Simulation summary

| compound | symmetry | system | method | remark | result |
|---|---|---|---|---|---|
| orthorhombic AgHS | Ama2, No. 40 | (110) facet, 10.8 Å film | TPSS | - | ionization energy 5.30 eV |
| tetragonal BaAg3Sn | I4mm, No. 107 | (100) facet, 5.0 Å film | r2SCAN | - | ⟨d_NN⟩ 2.847 Å; film thickness measured between the outermost atomic centers 2.703 Å; minimum interatomic distance 2.677 Å |
| ZnSiAsP | I212121 | - | LDA+SOC | - | computed energy gap 0.97 eV |
| triclinic Cu3Nb2O8 | P-1, No. 2 | (010) facet, 14.4 Å film | r2SCAN | not the ground state | net spin moment 0.23 μ_B/atom |
| monoclinic TaW3S7Se | Pm, No. 6 | P replacing S (P_{S}) (site 5 of 7), 1 in 28 | rVV10 | - | average DOS within approximately ±0.4 eV of the Fermi level 0.284 states/eV per atom |
| rhombohedral Ta3NbSe8 | R3m, No. 160 | - | vdW-DF2 | doubtful: the cells may differ in a second way, such as a distortion that only some of them made, so their differences needn't come from the stated change | average DOS within approximately ±0.4 eV of the Fermi level 0.655 states/eV per atom |
| IrRh2 | - | (001) surface slab, about 11 Å thick, with Cu for the outermost Ir | r2SCAN | - | work function 4.92 eV |
| monoclinic hafnium triselenide | P21/m, No. 11 | free-standing 2D crystal, 1 layer | HSE06+D3 | - | conduction band minimum below the vacuum level 4.60 eV |
| monoclinic Co2Cu5 | C2/m, No. 12 | (100) facet, 4.1 Å film | PBEsol | - | net spin moment 0.51 μ_B/atom |
| SrMgPt2Si2 | P-3m1 | - | r2SCAN | - | volume 19.2 A^3/atom |
| monoclinic BaAgF6 | C2/m, No. 12 | (010) facet, 11.5 Å film | MS-PBEl | - | average DOS within approximately ±0.2 eV of the Fermi level 0.377 states/eV per atom |
| triclinic Cu4Hg2Si2S4TeSe3 | P1, No. 1 | - | HSE06 | - | ρ 5.765 g/cm^3; ⟨d_NN⟩ 2.296 Å; lattice constant a 6.692 Å; cell parameter along the b axis 6.757 Å; lattice constant c 8.030 Å; mean separation ⟨d⟩ between selenium and its 4 closest neighbors 2.480 Å |
| tetragonal Ba2LaRh | P4/nmm, No. 129 | - | PBEsol | - | formation energy per atom -0.29 eV per atom |
| LaH2Cl | - | neutral Cl-site vacancy (V_{Cl}) in a sheet, 72-atom cell | vdW-DF2 | doubtful | ionization energy 4.58 eV |
| monoclinic Hf5Zr2N2 | C2/m, No. 12 | (010) facet, 6.6 Å film | r2SCAN | - | surface formation energy 1.74 J/m2 |
| triclinic Pt4Cu5Al | P-1, No. 2 | - | PBEsol | - | volume 13.1 A^3/atom |